Simulation summary

r²SCAN on r²SCAN+rVV10 geometries run on a free-standing (111) film of 5 cation layers cut from polar orthorhombic (Pca21) Hf0.5Zr0.5O2, polar axis c, Hf and Zr in alternate planes, with 5 H2O taken up on each face per 45 Å² cell (remark: not checked against measurements; some molecules are loosely bound and turn easily; sensitive to the arrangement of H) finished: vacuum-level shift on going from the negatively to the positively polarised face = -2.61 eV
LDA on r²SCAN+rVV10 geometries run on polar o-phase (Pca21) HfO₂ (101) film with 4 layers of metal ions and vacuum on both sides, polarization along c, per 36 Å² cell: 3 H₂O on each side, 1 H⁺ removed from the positive side and added to the negative side (remark: not checked against measurements; sensitive to the arrangement of H) finished: vacuum-level shift on going from the negatively to the positively polarised face = 0.97 eV
PBEsol on r²SCAN+rVV10 geometries run on polar o-phase (Pca21) ZrO₂ (011) film with 8 layers of metal ions and vacuum on both sides, c-axis polarization, 1 HF added to each side of the slab, in-plane cell area 38 Å² (remark: not checked against measurements; it may have no barrier to the lower form; sensitive to the arrangement of H; only metastable) finished: vacuum-level shift on going from the negatively to the positively polarised face = -1.64 eV